First-principles data

1. bare Ge(100), with buckled dimers (p(2×2)), surface Ge atom (bonded to 3 Ge, and to Cl of the adsorbate; 0.5 Å below the adsorbate-free surface's top heavy atom; one of 2 alike) beside the adsorbed product of the step MoO2Cl* → MoO2* + Cl* (earlier: MoO2Cl2 dissociates at its bond to Cl), coverage 0.78 per nm²: r2SCAN+rVV10 (remark: the product may have lower forms) smallest bond length d(Ge–Ge) 2.44 Å, longest Ge-Ge bond distance 2.49 Å, Ge(surface)-Cl(adsorbate) bond distance 2.18 Å